crystal & space group & case & theory & remark & net spin moment of the cell [μB] & largest spin moment on one atom [μB] \\
\hline
SnSrO$_{3}$ & C222$_{1}$, no. 20 & Va$_{Sr}^{0}$ defect (5-fold site), 40-site supercell & r2SCAN+rVV10 & - & 2 & 0.477 \\
Gd$_{2}$Si$_{2}$O$_{7}$ & C2/m, no. 12 & In$_{Si}$ defect, 1-in-6 replacement & HSE06 & - & 41 & 6.915 \\
Nb$_{3}$ZrO$_{6}$ & R$\bar{3}$, no. 148 & Ti$_{Nb}$ defect, 1-in-12 replacement & r²SCAN & - & 1 & 0.267 \\
zinc-blende AlP & - & Ir$_{Al}$ defect, 1-in-27 replacement & LDA & doubtful & 0.184 & 0.066 \\